Calculations on Cu$_{2}$ThP$_{2}$ (space group P$\bar{3}$m1, no. 164) with DFT (r2SCAN) yield an average vibrational frequency of the thorium atoms of 104 cm⁻¹, an average vibrational frequency of the copper atoms of 121 cm⁻¹ and an average vibrational frequency of the phosphorus atoms of 283 cm⁻¹.

Calculations on Al$_{2}$FeSe$_{3}$S (space group P1, no. 1) with DFT (r2SCAN) yield an average vibrational frequency of the iron atoms of 166 cm⁻¹, an average vibrational frequency of the aluminum atoms of 314 cm⁻¹, an average vibrational frequency of the selenium atoms of 148 cm⁻¹ and an average vibrational frequency of the sulfur atoms of 252 cm⁻¹.

Calculations on niobium pentabromide (space group P$\bar{1}$, no. 2) with r2SCAN+rVV10 yield an average vibrational frequency of the niobium atoms of 186 cm⁻¹ and an average vibrational frequency of the bromine atoms of 113 cm⁻¹.

Calculations on Zr$_{3}$ScF$_{15}$ (space group R$\bar{3}$c, no. 167) with DFT (r2SCAN) yield an average vibrational frequency of the scandium atoms of 307 cm⁻¹, an average vibrational frequency of the zirconium atoms of 252 cm⁻¹ and an average vibrational frequency of the fluorine atoms of 309 cm⁻¹.